Meep, on r²SCAN gives Ca$_{4}$In$_{2}$O in I4$_{1}$/amd an image contrast of the mask's dense lines of 94.9 % and a mask's best-focus shift between two pitches of 13.4 nm.
Meep, on r²SCAN gives PrHg$_{6}$ in P4/mmm an image contrast of the mask's dense lines of 94.7 % and a mask's best-focus shift between two pitches of 16.7 nm.
Meep, on r²SCAN+rVV10 gives W$_{2}$AlB$_{2}$ in P4/mbm an image contrast of the mask's dense lines of 98.1 % and a mask's best-focus shift between two pitches of 5.6 nm.
Meep, on r²SCAN gives AlB$_{2}$ in R-3m an image contrast of the mask's dense lines of 98.6 % and a mask's best-focus shift between two pitches of 6.5 nm.